amorphous SiOₓ with x = 1.5 (modelled as Si44O66), reaction Si-Si + HCl → Si-Cl + H-Si of one molecule with one Si-Si bond, at one 2.38 Å bond picked for a low transition state, with the attacked Si bonded to 3 O and 1 Si, and the leaving Si to 2 O and 2 Si at angles of 108°, 108° and 115° to the bond | r2SCAN+rVV10 (remark: the glass is a bond-switching model) | change in zero-point energy on forming the prereaction complex from the gas-phase molecule and the empty glass: 0.05 eV | ΔZPE of reaction (vs. free molecule + bare glass): 0.12 eV
parallel-plate capacitor of wurtzite-type Al0.67Sc0.33N(0001) with both W(110) plates grounded, 8 cation planes thick, ordered alloy with zigzag chains of the rarer cation, bcc W strained to fit the film, abrupt single-domain model, with 1/3 N added for each outermost cation at its top interface, polarized away from the top interface, planes counted from the interface that the polarization points away from | r2SCAN+rVV10 (remark: not checked against measurements) | plane-resolved DOS at E = EF in cation plane no. 7: 0.0095 per eV per cation | plane-resolved DOS at E = EF in cation plane no. 8: 0.044 per eV per cation
Hf (P6_3/mmc), sheared along [1-100] on (0001), cell otherwise free to relax | DFT (r2SCAN) (remark: this method missed its lab check) | ideal shear strength (first maximum of the true stress): 6.56 GPa | ratio of ideal shear strength to shear modulus: 0.105
second transition state in the aqueous oxidation of the Si-Si bond of Si(OH)3-SiH2PH2 (a cluster model of phosphorus-doped silicon) by H2O2, 3 further explicit waters, etchant at 1 mol/L, multistep oxidation; at this point: H transfer | B3LYP-D4/C-PCM | silicon–silicon separation along the bond to the leaving group: 2.365 Å | magnitude of the imaginary frequency ν‡: 544 cm^-1